Calculated properties

crystal  symmetry  system  method  E_f [eV/atom]
Th2(CN2)N2  P-1  no spin  r²SCAN  -1.4